Ba1 La1 Tl1 Zn1 (F-43m)
functional: DFT (r2SCAN)
E_form: -0.32 eV atom⁻¹

Ca1 Nd5 P2 S4 (C2/m)
functional: r2SCAN, from the optical spectrum
intraband plasma frequency: 4.47 eV

As1 C1 F7 O1 (Cm)
functional: rev-vdW-DF2
E_form: -1.90 eV atom⁻¹

C1 P3 Ti4 (P-3m1)
functional: DFT (r2SCAN)
bulk elastic modulus: 168 GPa

Mg3VS4 (Pm-3m), temperature: 300, mass of: V, mass: 24.3
functional: Boltzmann equation in r2SCAN+rVV10, with V's mass set to 24.3
average phonon linewidth-to-frequency ratio at 300 K from the r2SCAN Boltzmann transport equation with the mass of one element modified: 0.90 %
share of κ_lat due to interband phonon tunnelling at 300 K (r2SCAN, Boltzmann equation, mass substitution on one element): 2.00 %
4-phonon to total scattering rate ratio τ_4ph⁻¹/τ_tot⁻¹ for heat-carrying modes with one element's mass rescaled (phonon BTE, r2SCAN, 300 K): 16.0 %
κ-weighted median phonon MFP at 300 K with mass substitution on one element (Boltzmann transport, r2SCAN meta-GGA): 34.4 nm

orthorhombic barium metagermanate, temperature: 300
functional: Boltzmann equation in r2SCAN
directionally averaged lattice contribution to the thermal conductivity at 300 K (DFT, r2SCAN): 1.5 W/(m K)
minimum over directions of the lattice thermal conductivity κl at 300 K from r2SCAN Boltzmann transport: 1.08 W/(m K)
κL anisotropy (max/min) at 300 K from the r²SCAN phonon BTE: 1.88
mean relative spectral width of the phonon modes at 300 K from Boltzmann transport theory at the r²SCAN level: 4.22 %
Wigner coherence term as a fraction of the total lattice thermal conductivity at 300 K (r2SCAN, Boltzmann transport): 17.46 %

N4 W2 Zr1 (Pbcn)
functional: r2SCAN, Reuss's bound at 300 K
r2SCAN-calculated K_Reuss at 300 K: 269.0 GPa

BaPt3Si (P4mm)
functional: DFT (r2SCAN)
intrinsic resistivity at 300 K: 14.1 μΩ-cm

Ca2 O9 Sr6 Y1 (P-31m)
functional: r2SCAN+rVV10
density ρ: 4.92 g/cm^3
formation energy with respect to competing phases: 46 meV per atom
cohesive energy of the solid: 5.65 eV atom⁻¹
density of states at the Fermi level: 0.14 per eV per atom

Ir6 Li1 Mn1 (Pmmm), (010) surface plane
functional: DFT (r2SCAN)
γ_surf: 1.97 J m-2

Ba3 O7 Ti2 (Fmm2)
functional: r2SCAN, for one domain at 0 K
unsigned longitudinal piezoelectric modulus d in the c direction: 24.0 pC/N

Ba11 F1 H24 K1 O3 Os1 Ru3 (Pm)
functional: hybrid DFT (HSE06)
calculated E_gap: 3.14 eV

CsYZnSe3 (Cmcm)
functional: r2SCAN+rVV10
density ρ: 4.89 g/cm^3
formation energy with respect to competing phases: -27 meV per atom
cohesive energy of the solid: 4.14 eV atom⁻¹
lab value: density 4.864 g/cm³ (orthorhombic, single crystal, 153 K, X-ray density)

Cs2 Te2 Zn1 (Ibam), temperature: 300
functional: DFT (r2SCAN)
lattice thermal conductivity κL in the c direction at 300 K from the phonon BTE with the r2SCAN functional: 1.23 W/(m K)

Ag2GeTeSe2 (Cmc21), temperature: 600, bands: hse06, carriers: holes, doping: 19
functional: phonons at Γ and the response to a field (r2SCAN)
static dielectric constant εs (AMSET input): 13.1
effective POP energy: 17 meV

Bi2 Co2 Sc1 Ta1 (I-42d)
functional: DFT-PBEsol
net magnetization: 0.00 Bohr magnetons per atom